Calculations on a (100)-oriented film of Hf4TiC5 (about 7 Å thick ({310} on the underlying cubic axes), with Si for the outermost C) with GGA-PBEsol yield a density of states within about 0.2 eV of the Fermi level of 0.369 states/eV per atom.
With MACE-MPA-0 (machine-learned potential), we obtain for copper at the palladium position (Cu_Pd) (site 2 of 2) in VPd3Au12 (P4/mmm) (1 in 6) a substitution energy of 0.27 eV.
Calculations on Pb2HgSnTe3Se (Pm) with r2SCAN meta-GGA yield a mean distance from Te to its 6 nearest neighbours of 3.229 Å and a mean distance from Se to its 6 nearest neighbours of 3.306 Å.
With GGA-PBEsol, we obtain for lutetium at the strontium position (Lu_Sr) in SrWO4 (C2/c) (1 in 4) (remark: doubtful: the cell isn't fully relaxed) a computed widest gap near the Fermi level of 3.502 eV and a computed gap between filled and empty levels of 0.000 eV.
Calculations on Ba2GeBi2 (C2/m) with PET-OMat-S+D3(BJ) (machine-learned potential) yield a volume of 36.5 Å³ per atom.
With v2-sregTM, we obtain for nickel at the palladium position (Ni_Pd) (4-fold site) in Pd2Si (P31m) (1 in 18) a density of states within about 0.4 eV of the Fermi level of 0.231 states/eV per atom.
With r2SCAN meta-GGA, we obtain for Si8C2SnGe5 (Fmm2) a mean distance from Sn to its 4 nearest neighbours of 2.486 Å.
Calculations on bismuth at the rhodium position (Bi_Rh) in BaSr2RhO5 (Immm) (1 in 4) with HSE06 hybrid DFT (remark: doubtful: it includes the strain energy of another functional's geometry) yield a substitution energy of 0.05 eV.
Calculations on Tl2MnGeCl6 (R-3) with GGA-PBEsol (remark: not the ground state) yield a hole mass (harmonic mean over directions) of 0.457 m_e and a largest spin moment on one atom of 4.346 μB.
Calculations on a free-standing 2D crystal of Hf2TiSe4Te2 (C2/m) (2 layers) with HSE06+D3(BJ) yield a computed band gap of 0.00 eV.
With HSE06 hybrid DFT, we obtain for the (100) surface of MgZnTe2 (Pna21) (11.4 Å film) a computed smallest direct gap of 2.945 eV.
Calculations on aluminum at the mercury position (Al_Hg) (site 1 of 3) in Hg3Zn4Te7 (P1) (1 in 6) with HSE06 hybrid DFT (remark: doubtful: the k-mesh, or the interpolation on it, may be too coarse) yield a computed widest gap near the Fermi level of 1.031 eV.
Calculations on BaTeSe (Imm2) with HISS yield a computed band gap of 0.00 eV.
Calculations on the neutral copper vacancy (V_Cu) (site 2 of 6) in Mg3Cu8Zn (Cm) (36-atom cell, from the pure elements) with GGA-PBEsol yield a defect formation energy of 1.20 eV.
Calculations on neutral antisite sulfur on the selenium sublattice (S_Se) (next to 1 Pt and 2 Sn) in a sheet of SnPtS2Se2 (36-atom cell) with r2SCAN meta-GGA (remark: doubtful) yield an ionization potential of 5.83 eV.
Calculations on chlorine at the sulfur position (Cl_S) in MgZn3S4 (P-43m) (1 in 16) with r2SCAN meta-GGA yield a lattice constant a of 5.501 Å, a mean distance from the doped site to its 4 nearest neighbours of 2.607 Å and a change in volume per atom of 2.375 %.
With r²SCAN+D3(BJ)-ATM, we obtain for Sc3In3TiSe8 (R-3m) an energy of formation of -1.35 eV per atom.
With HSE06 hybrid DFT, we obtain for lutetium at the lanthanum position (Lu_La) in La3BiO6 (R-3) (1 in 12) a computed widest gap near the Fermi level of 3.780 eV and a computed gap between filled and empty levels of 3.780 eV.
With r2SCAN meta-GGA, we obtain for a neutral Mg-on-Cu antisite in Mg4Au3Cu (R-3m) (32-atom cell) a mean outward shift of the defect site's first shell of neighbours of 0.115 Å and a largest shift of a host atom of 0.124 Å.
Calculations on Ca4Ag2Ga (R-3m) with r²SCAN-L yield a density of states within about 0.2 eV of the Fermi level of 0.555 states/eV per atom.
Calculations on Mg6VCrO8 (P4/mmm) with r²SCAN-L yield a density of states within about 0.4 eV of the Fermi level of 0.069 states/eV per atom, a spin polarisation near the Fermi level of 95.29 % and a largest spin moment on one atom of 3.659 μB.
With HSE06 hybrid DFT, we obtain for a neutral As vacancy (site 1 of 5) in In4Ga3P2As5 (R3m) (42-atom cell) a computed gap between filled and empty levels of 0.000 eV.
With r²SCAN+rVV10, we obtain for nitrogen at the oxygen position (N_O) (site 3 of 3) in BaRu2O8 (P-1) (1 in 24) a substitution energy of 2.42 eV.
Calculations on a neutral Mg vacancy (next to 10 Mg and 2 Pd) in Mg5Pd (P31m) (72-atom cell, Mg-rich) with GGA-PBEsol yield a defect formation energy of 0.82 eV.